DFT results

Within DFT (r2SCAN), the (11-20) face of ordered In0.5Ga0.5P in No. 156 (t_film = 10.0 Å) is found to have a calculated direct band gap of 1.873 eV. Experiment gives bulk In0.5Ga0.5P (alloy, F-43m) a band gap of 1.9 eV (298 K, direct, random alloy (disordered Ga/In)).
Within hybrid DFT (HSE06), the (100) face of ordered AlP0.5As0.5 in No. 115 (t_film = 17.9 Å) is found to have a calculated direct band gap of 2.077 eV.
Within DFT (PBEsol), the (001) surface of wolframite InTaO4 in P2/c (7.8 Å film) is found to have a calculated direct band gap of 2.581 eV.
Within PBE0@PBE, the tin zinc telluride SnZnTe2 in No. 160 is found to have a calculated direct band gap of 0.883 eV.
Within revTPSS, the sodium tantalum nitride NaTaN2 in No. 166 is found to have a calculated direct band gap of 1.900 eV.
Within DFT (PBEsol), the (10-10) face of ordered Si0.5Ge0.5 in No. 166 (3.4-Å-thick slab passivated with hydrogen) is found to have a calculated direct band gap of 2.243 eV.
Within hybrid DFT (HSE06), the (11-20) face of hexagonal diamond Si in No. 194 (3.8-Å-thick slab passivated with hydrogen) is found to have a calculated direct band gap of 4.006 eV. Measurements on bulk Si (diamond, Fd-3m) find a smallest direct gap of 3.4 eV (approximate).
The (100) face of rubidium gold iodide RbAuI3 in No. 12 (t_film = 11.7 Å) was studied in DFT (PBEsol), where its calculated direct band gap equals 0.619 eV.